| crystal | method | remark | vertical height of Br above the outermost atomic layer of the monolayer, charge state 0 [Å] | atomic charge of Br by Bader partitioning, total charge 0 [e] | total magnetic moment (spin only) in charge state -1 [Bohr magnetons] | d$_{min}$(Br–Te) in charge state -1 [Å] | vertical height of Br above the outermost atomic layer of the monolayer, charge state -1 [Å] | atomic charge of Br by Bader partitioning, total charge -1 [e] |
|---|---|---|---|---|---|---|---|---|
| bromine adatom on a free-standing trigonal-prismatic (2H) MoTe$_{2}$ monolayer | HSE06 | such sites, shapes and spins missed their lab check | 2.63 | -0.43 | 0.0 | 3.34 | 2.66 | -0.71 |